DFT results

SevenNet-l3i5 (machine-learned potential) predicts that the point defect S_{N} (site 4 of 4) in monoclinic HfN₃Ti₂ in P2/m, no. 10 (on 1 of 12 sublattice sites) has a substitution energy E_sub of 2.13 eV.
PET-OMAD-S (machine-learned potential) gives the point defect Br_{S} (next to 1 Mo and 2 Ta) in orthorhombic Mo₂ReS₈Ta in Pmm2, no. 25 (on 1 of 16 sublattice sites) (remark: doubtful: it includes the strain energy of another functional's geometry) a substitution energy E_sub of 0.11 eV.
DFT-PBE gives the point defect Zn_{In} in rhombohedral AlGa₂InO₆ in R3, no. 146 (on 1 of 4 sublattice sites) a substitution energy E_sub of 2.05 eV.
PW91 gives the point defect Ga_{Mg} in trigonal FeH₈Mg₂Sr in P3̄m1, no. 164 (on 1 of 6 sublattice sites) (remark: doubtful: it includes the strain energy of another functional's geometry) a substitution energy E_sub of 2.20 eV.